First-principles data

| compound | symmetry | system | method | remark | result |
|---|---|---|---|---|---|
| Ni₆FeZr | P4/mmm | - | r2SCAN meta-GGA | - | DOS within ~0.2 eV of EF 0.543 states/eV per atom; electron spin polarization in an energy window around EF -59.76 %; polycrystalline shear modulus in the Voigt-Reuss-Hill approximation 87.86 GPa; polycrystalline Young's modulus (Hill) 229.2 GPa; c11 322.3 GPa; c12 105.3 GPa |
| Rh₂TiTa | P4/mmm | - | TM | - | DOS within ~0.2 eV of EF 1.101 states/eV per atom; average electron speed at the Fermi level 4.059 10⁵ m/s |
| MnP-type rhodium germanide | - | applied [010]–[001] shear of +0.75% | r2SCAN meta-GGA | - | DOS within ~0.2 eV of EF 0.455 states/eV per atom; energy relative to the unstrained structure 0.207 meV per atom; τ_shear 0.626 GPa |
| BiIn₄ | P3̄m1 | applied [0001]–[112̄0] shear of +2.4% | r2SCAN meta-GGA | - | DOS within ~0.2 eV of EF 0.406 states/eV per atom; energy relative to the unstrained structure 0.565 meV per atom; τ_shear 0.249 GPa |
| ordered Cu₄Sn₀.₅Ge₀.₅ | P422 | +1% [110] uniaxial strain | r2SCAN+SOC | - | DOS within ~0.2 eV of EF 0.236 states/eV per atom; energy relative to the unstrained structure 0.477 meV per atom; uniaxial stress (tension positive) 1.136 GPa |
| NiRh₄Ti₃ | P4/mmm | - | DFT-LDA | doubtful: the average over energy may be far from the value at the Fermi level itself, and can even change the other way | DOS within ~0.2 eV of EF 0.579 states/eV per atom |
| Cu₃Co₄ | I4/mmm | - | DFT (PBEsol) | - | DOS within ~0.2 eV of EF 0.907 states/eV per atom; electron spin polarization in an energy window around EF -63.61 %; largest on-site spin moment 1.553 μB |
| Mo₆AlNb | P4/mmm | - | SCAN | - | DOS within ~0.2 eV of EF 0.826 states/eV per atom |
| SnGe₂ | P6₂22 | - | SCAN | - | DOS within ~0.2 eV of EF 0.438 states/eV per atom |
| Al₆Ag₂NiMo | Amm2 | at 9 GPa | DFT-LDA | - | DOS within ~0.2 eV of EF 0.316 states/eV per atom |
| Mg2La3Sn | Cmmm | +1.2% uniaxial strain along [010] | BEEF-vdW | - | DOS within ~0.2 eV of EF 1.020 states/eV per atom; energy relative to the unstrained structure 0.343 meV per atom; uniaxial stress (tension positive) 0.308 GPa |
| ordered Zr₀.₅Ti₀.₅Pd | P4/mmm | ε_biax = -1.5% in the (001) plane, all other strains zero | HSE03 | - | DOS within ~0.2 eV of EF 0.649 states/eV per atom; average electron speed at the Fermi level 4.902 10⁵ m/s |
| Al₃AgNiPtZr₃ | P6̄ | - | LDA (VWN) | - | DOS within ~0.2 eV of EF 0.635 states/eV per atom |
| CdPt₂Sc | P4/mmm | at 20 GPa | WC | - | DOS within ~0.2 eV of EF 0.256 states/eV per atom; average electron speed at the Fermi level 8.067 10⁵ m/s |
| Ni₃Co₃Ru | R3m | ε_biax = +2.25% in the (0001) plane, all other strains zero | r2SCAN meta-GGA | doubtful: the average over energy may be far from the value at the Fermi level itself, and can even change the other way | DOS within ~0.2 eV of EF 1.139 states/eV per atom |
| ordered Hf₀.₅Zr₀.₅ZnGa₂ | I4/mmm | (110) in-plane biaxial strain of +1% | LAK | - | DOS within ~0.2 eV of EF 0.226 states/eV per atom |